- Sr4Y4Mn2Fe3Zr3O24 [Cc]: r2SCAN meta-GGA density 5.58 g/cm3, decomposition energy (negative if stable) 58 meV per atom, crystal binding energy relative to isolated atoms 6.29 eV atom⁻¹
- CrPtZnO3 [P1]: r2SCAN+U density 8.79 g/cm3, decomposition energy (negative if stable) 82 meV per atom, DOS at EF 0.10 per eV per atom
- Cu4Ti3Ca3 [P63/m]: r2SCAN meta-GGA density 3.93 g/cm3, decomposition energy (negative if stable) 308 meV per atom, crystal binding energy relative to isolated atoms 3.39 eV atom⁻¹, DOS at EF 0.66 per eV per atom
- TiCaN2 [I41/amd]: r2SCAN meta-GGA density 4.12 g/cm3, crystal binding energy relative to isolated atoms 5.51 eV atom⁻¹, DOS at EF 0.017 per eV per atom
- Mo3S7 [P-1]: r2SCAN+rVV10 density 4.44 g/cm3, decomposition energy (negative if stable) 10 meV per atom, crystal binding energy relative to isolated atoms 4.84 eV atom⁻¹
- NASICON-type Li3Fe2P3O12: r2SCAN+U density 3.07 g/cm3, decomposition energy (negative if stable) 6 meV per atom
- TiZrGe2N5 [Cmcm]: r2SCAN meta-GGA density 6.42 g/cm3, decomposition energy (negative if stable) 322 meV per atom, crystal binding energy relative to isolated atoms 5.34 eV atom⁻¹, DOS at EF 0.15 per eV per atom
- GaLaSr2S5 [Pna21]: r2SCAN meta-GGA density 4.09 g/cm3, decomposition energy (negative if stable) 84 meV per atom, crystal binding energy relative to isolated atoms 4.77 eV atom⁻¹
- WBa2S5 [Pnma]: r2SCAN+rVV10 density 4.94 g/cm3, decomposition energy (negative if stable) 35 meV per atom, crystal binding energy relative to isolated atoms 5.09 eV atom⁻¹
- InAl(BO3)2 [R32]: r2SCAN meta-GGA density 4.70 g/cm3, decomposition energy (negative if stable) 23 meV per atom, crystal binding energy relative to isolated atoms 6.15 eV atom⁻¹
- Ni9Ge [P4/mmm]: r2SCAN meta-GGA density 9.30 g/cm3, decomposition energy (negative if stable) 6 meV per atom, crystal binding energy relative to isolated atoms 4.67 eV atom⁻¹, DOS at EF 0.95 per eV per atom
- ZrSi6 [C2/m]: r2SCAN meta-GGA density 3.15 g/cm3, decomposition energy (negative if stable) 216 meV per atom, crystal binding energy relative to isolated atoms 4.88 eV atom⁻¹, DOS at EF 0.21 per eV per atom